Computed values

isolated slab with 6 metal-atom layers built from bulk ferroelectric Pca21 Hf₀.₅Zr₀.₅O₂ in the (010) orientation, polar axis c, Hf and Zr in alternate planes, 2×1 cell, bare, doped with 1 Sr for Hf and 1 O vacancy per 53 Å² cell, dopants in the second cation layer; r2SCAN on r2SCAN+rVV10 geometries (remark: the same calculation in r2SCAN+rVV10 missed its lab check; includes a lasting rearrangement of the host with the dopants in the middle; includes a rearrangement of a face with the dopants in the middle); dopant segregation energy referenced to the mid-film site, negative when segregation is favored 0.081 eV per Sr
m-ZrO₂ (111) slab in vacuum (P21/c, 6 cation layers), bare, defects per 49 Å²: 1 Sr on Zr and 1 V_O, dopant position: cation layer 1 (surface); one-shot HSE06 on r2SCAN+rVV10 orbitals and geometries (remark: the same calculation in r2SCAN+rVV10 missed its lab check); dopant segregation energy referenced to the mid-film site, negative when segregation is favored -2.005 eV per Sr